Calculated properties

## single Ni atom adsorbed on clean orthorhombic NiSi(010) (Pnma axes, b shortest)
RPBE results
remark: the same calculation in r2SCAN+rVV10 missed its lab check on barriers; the thin slab distorts; the surface is metastable, as it has a lower form
hopping diffusion barrier in the easiest direction: 0.976 eV
hopping diffusion barrier in the second easiest direction: 2.019 eV

## Ga2I6 (solid), molecular crystal, SG P21/c, 2 f.u./primitive cell
PBE0-D4//rev-vdW-DF2 results
remark: the same calculation in rev-vdW-DF2 missed its lab check on differences between like compounds; melting and decomposition are ignored
log10 of the vapor pressure in Pa (25 °C): -6.6
log10 of the vapor pressure in Pa (100 °C): -2.4
log10 of the vapor pressure in Pa (150 °C): -0.5
log10 of the vapor pressure in Pa (200 °C): 1.0
sublimation temperature at a vapor pressure of 1 Torr: 517 K